Calculated properties

According to r2SCAN, LaSi (space group Cmcm) has a formation energy of -0.8 eV/atom. When LaSi (Pnma) is measured, the formation enthalpy is -130 kJ/mol (298 K).
At the HSE06 level, Li₆Ba₈Mg₂NF₂₃ (space group Imm2) shows a calculated band gap with spin-orbit coupling of 3.41 eV.
According to r2SCAN, Ta₃Si₂ (space group I4̄2m) has a density of 12.26 g/cm³, an energy above competing phases of 167 meV/atom, a cohesive energy of 7.08 eV/atom and a states at Fermi level of 0.52 per eV per atom.
According to HSE06, ScAl₂SiSe₄ (space group P3̄m1) has a volume of 26 Å³/atom.
At the HSE06 level, LaBiO₂Te (space group I4mm) shows a calculated least direct gap of 1.85 eV.
At the r2SCAN+U level, Sr₂IrVO₆ (100) (space group I4/m) shows a surface energy of 1.3 J/m2.
At the DD-r2SCANH with spin-orbit coupling level, magnesium selenide (space group Cmmm) shows an excess of the least direct gap over the band gap by DD-r2SCANH of 0.04 eV.
According to r2SCAN+U+rVV10, Cu₅Al₅GeO₁₂ (space group Pm) has a magnetic moment of 0.0 μB/atom.
At the r2SCAN level, BaHg (space group Pm3̄m) shows a formation energy of -0.6 eV/atom.
At the r2SCAN level, Y₄AgGe₂Si₃ (0001) (space group R3̄m) shows a surface energy of 1.3 J/m2.
At the r2SCAN level, Heᵢ in Hf₂Zn₂N (space group P1̄) shows a binding energy of one added He atom of -1.67 eV, a volume that one added He atom takes up of 12.4 Å³ and a change of the cell's net moment with one He atom added of 0.00 μB.
At the r2SCAN level, Ni₁₂Zn₄Ga₈C (space group Cmmm) (without spin polarization) shows a calculated band gap of 0.0 eV.
At the r2SCAN+rVV10 level, Ca₃La₂Cu₆ (space group R3̄m) shows a shear modulus of 12 GPa and a Young's modulus of 33 GPa.
At the r2SCAN+rVV10 level, V_La⁰ in La₄Ir₂Te (space group R3̄m) shows a change of the net moment by a vacancy of 0.00 μB.
According to HSE06+D3, Mg₄As₂Te (space group R3̄m) has a volume of 21 Å³/atom.
According to HSE06, kesterite-type Cu₂ZnSiTe₄ has a calculated band gap of 1.4 eV. In experiments on Cu2ZnSiTe4 (stannite, I-42m), the band gap is 1.47 eV (300 K, direct).